DFT results

| Compound | Space group | Case | Theory | Remark | Interatomic distance for the most elongated Si–Si neighbor pair under 37.5% tensile strain [angstrom] |
|---|---|---|---|---|---|
| NiSi | Pnma | MnP-type structure, axes b < a < c, in uniaxial strain normal to (010), lateral lattice held | DFT (r2SCAN) | past the first instability in r2SCAN | 3.355 |